Computed values

an interstitial O2 molecule in amorphous In-Ga-Zn oxide (In:Ga:Zn = 3:2:1), mean over sites beside voids
functional: HSE06 (relaxed in HSE06)
remark: a learned potential made the glass; not checked against measurements; it may sooner change its charge at most sites; a lower hop is often missed; one hop doesn't show how mobile it is; the sites that gave a value needn't be typical
minimum E_a for one intersite jump of O2 (q = 0): 1.91 eV

low quartz (silicon(IV) oxide), complex of a C-for-O substitution and Cu at an interstitial site (C_O–Cu_i), charge +2, spin 1/2, about C1 symmetry, nucleus: Si with 3 O at 1.59 to 1.60 Å and 1 C at 1.85 Å, 1.85 Å from the atom with the most spin
functional: hybrid DFT (HSE06)
remark: may be spin-contaminated; the isotropic part lacks core polarization
A_iso(²⁹Si): 34.2 MHz
²⁹Si anisotropic HFCC A_aniso (A∥ = A_iso + 2A_aniso): -2.50 MHz

O_i point defect near the interface of a-Al2O3 on a-In3GaZn2O8, 2.9 Å into the amorphous Al2O3 from interface 2, bonded to 2 Al + 1 In at charge +2, bonded to 2 Al + 1 Zn at charge -2, Fermi level at the VBM of amorphous In3GaZn2O8, against O2 molecules
functional: HISS
remark: one site in one model; includes a wider rearrangement of the stack; not converged with the cell's size; its depth differs with its charge; not checked against measurements
defect formation energy in charge state -2: 4.86 eV

bare Al(111), adsorbed product of the step AlHMe2 → AlMe2* + H*, coverage 0.91 per nm²
functional: r²SCAN on r²SCAN+rVV10 geometries
remark: the product may have lower forms
work function after adsorption: 4.12 eV